Simulation summary

cubic Au (No. 225), Cl–vacancy complex
functional: RPBE on rescaled r²SCAN geometries
remark: not checked against measurements; the small cell strains the interstitial, raising its energy
log10 of the vacancies per host atom needed to trap half of the Cl (100 °C): -28.5
log10 of the vacancies per host atom needed to trap half of the Cl (400 °C): -16.0
log10 of the vacancies per host atom needed to trap half of the Cl (800 °C): -10.2

cubic WN (No. 221), V_N–Cl complex
functional: r²SCAN+rVV10 on rescaled r²SCAN geometries
remark: not checked against measurements; the lowest interstitial has a host atom off its site, which may take a high barrier to reach; in the undisturbed crystal it would dissolve less, bind to vacancies much more strongly and perhaps move faster
log10 of the vacancies per host atom needed to trap half of the Cl (100 °C): -42.0
log10 of the vacancies per host atom needed to trap half of the Cl (400 °C): -23.0
log10 of the vacancies per host atom needed to trap half of the Cl (800 °C): -14.2